First-principles data

crystal  space group  case  theory  result
MoCsAsO₆  Pnma, No. 62  -  r²SCAN with independent particles and HSE06's gap, at long wavelengths  long-wavelength birefringence in the independent-particle approximation 0.082; independent-particle refractive index in the long-wavelength limit 2.19
YCCl  C2/m, No. 12  -  r²SCAN+rVV10, for the best-conducting or the mean polarisation  energy of the lowest-lying plasmon mode for the most conducting or the mean polarization 2.63 eV
RbClO₂  Cmcm, No. 63  -  r2SCAN  volume per atom 20.0 Å³ per atom
Sn2SBr2  P-3m1  -  r²SCAN+rVV10  formation energy from the elements -0.62 eV/atom
Ga(NH3)H3  R3m  -  r²SCAN+rVV10  modulus of rigidity (G) 7 GPa; Young's modulus of elasticity 17 GPa
Ti7C3O5  P3m1  -  r²SCAN+rVV10  range of the plasma energy ħω_p over all directions (highest minus lowest) 4.08 eV
RhPS  R3  temperature: 300  r2SCAN  four-phonon scattering rate of heat-carrying phonons normalized to their total rate at 300 K (Boltzmann equation, r2SCAN functional) 2 %; phonon mean-free-path at a normalised accumulated thermal conductivity of 0.5 at 300 K (Peierls–Boltzmann equation, r²SCAN) 192.6 nm
Cs2Zn10P3Br13  Cm  -  r²SCAN+rVV10  formation energy from the elements -0.98 eV/atom